crystal	space group	functional	energy of formation [eV per atom]
C2RuTh	P4_1	r2SCAN	-0.31